BiFeO3 in R3m by DFT (PBEsol) → magnetic moment 0.61 μB per atom; vs expt.: BiFeO3 (perovskite): saturation moment per atom 0.01 μB (in a saturating field, 5 K, weak ferromagnetism of canted antiferromagnet, epitaxial film, SQUID magnetometry)
Cs2NO6P in Pm, monoclinic, (100) in-plane biaxial strain of +1% by DFT (PBEsol) → volume 22.5 Å³ per atom
CdO6V2 in Fm-3m, cubic by HSEsol → calculated smallest direct gap 0.885 eV
CSi2Sn in Pmm2, orthorhombic by DFT (PBEsol) → formation energy 0.44 eV per atom
Ba2CeZrO6 in P4/mmm, +2.4% uniaxial strain along [110] by DFT (PBEsol) → calculated smallest direct gap 2.345 eV
2H-Se2W, (0001) in-plane biaxial strain of +1% by GFN1-xTB (tight binding) → energy relative to the unstrained cell 2.328 meV/atom, mean in-plane stress, positive in tension 1.947 GPa
ordered Zr0.25Hf0.75O2 in C222, orthorhombic, (010) in-plane biaxial strain of +1% by DFT (PBEsol) → electron effective mass 0.60 electron masses
CdZnSSe in P3m1 by Stillinger-Weber (force field) (remark: without LO-TO splitting) → highest zone-center phonon 425 cm⁻¹
MoTe2, 2D form, +0.8% in-plane uniaxial strain perpendicular to the shortest lattice vector by DFT (LDA) → electron effective mass 0.54 electron masses
C4Ti2WZr in R-3m, rhombohedral, (0001) in-plane biaxial strain of +3%, no out-of-plane cell relaxation by DFT (PBEsol) → density of states within about 0.2 eV of the Fermi level 0.317 states/eV per atom, energy relative to the unstrained cell 37.86 meV/atom, mean in-plane stress, positive in tension 17.93 GPa
Cu3Ni3Sn2 in R-3m, rhombohedral by DFT (LDA) → density of states within about 0.2 eV of the Fermi level 0.457 states/eV per atom
SnSiO4 in P2 by DFT (r2SCAN) (remark: doubtful: it includes the strain energy of another functional's geometry) → formation energy -2.28 eV per atom